Calculated properties

According to ωB97M-V/SMD//B3LYP-D4, the fourth intermediate in the aqueous cleavage of the Si-N bond of Si(NH2)2(OH)-NHSiH3 (a cluster model of silicon nitride) by acid hydrolysis with H3O⁺ (3 further explicit waters, etchant at 1 mol/L, associative path; at this point: adduct) has a WBI of the Si–N bond to the leaving group of 0.43, a q_IAO(central Si) of 1.78 e and an IAO charge on the leaving N of -0.93 e.

According to ωB97M-V/SMD//B3LYP-D4, the second transition state in the aqueous cleavage of the Si-N bond of SiF3-N(SiH3)2 (a cluster model of silicon nitride) by H3PO4 with H3O⁺ (3 further explicit waters, etchant at 1 mol/L, its parts already together, associative path; at this point: H transfer) has a WBI of the Si–N bond to the leaving group of 0.62, a q_IAO(central Si) of 1.99 e and an IAO charge on the leaving N of -1.22 e.

At the ωB97M-V/SMD//B3LYP-D4 level, the second intermediate in the aqueous cleavage of the Si-N bond of Si(NH2)3-NHSiH3 (a cluster model of silicon nitride) by water (helped by ethylenediamine) (3 further explicit waters, etchant at 1 mol/L, associative path; at this point: adduct) shows a WBI of the Si–N bond to the leaving group of 0.71, a q_IAO(central Si) of 1.70 e, an IAO charge on the leaving N of -1.18 e and a Wiberg bond index of the newly formed Si–O bond of 0.48.

According to ωB97M-V/SMD//B3LYP-D4, the fourth transition state in the aqueous cleavage of the Si-N bond of Si(NH2)2F-NHSiH3 (a cluster model of silicon nitride) by H2F3⁻ (3 further explicit waters, etchant at 1 mol/L, associative path; at this point: 2 H transfers) has a WBI of the Si–N bond to the leaving group of 0.65, a q_IAO(central Si) of 1.84 e and an IAO charge on the leaving N of -1.20 e.

According to ωB97M-V/SMD//B3LYP-D4, the fourth intermediate in the aqueous cleavage of the Si-N bond of SiF3-N(SiH3)2 (a cluster model of silicon nitride) by H2SO4 (3 further explicit waters, etchant at 1 mol/L, its parts already together, associative path; at this point: adduct) has a WBI of the Si–N bond to the leaving group of 0.43, a q_IAO(central Si) of 1.92 e and an IAO charge on the leaving N of -1.09 e.

According to ωB97M-V/SMD//B3LYP-D4, the second transition state in the aqueous cleavage of the Si-N bond of SiCl(OH)2-NHSiH3 (a cluster model of nitride with leftover Cl) by water (3 further explicit waters, in pure water, associative path; at this point: H transfer) has a WBI of the Si–N bond to the leaving group of 0.78, a q_IAO(central Si) of 1.74 e and an IAO charge on the leaving N of -1.19 e.